Calculated properties

P substituting for Al at the Σ5 (310)[001] symmetric tilt grain boundary in CsCl-type RhAl, one solute atom per 0.84 nm² by GGA-PBEsol (remark: not checked against measurements) => Δ(2γ_int) per solute atom in the Rice-Wang model, solute at its most stable site on either fracture surface (negative = embrittling) -1.19 eV
N solute atom in the [001]-tilt Σ5 (210) symmetric grain boundary of bcc W, solute coverage of one atom per 0.90 nm² by RPBE (remark: only its sign in r2SCAN was checked against measurements) => Rice-Wang strengthening energy per solute atom (positive = strengthening, negative = embrittling), solute left at its as-cleaved site -0.97 eV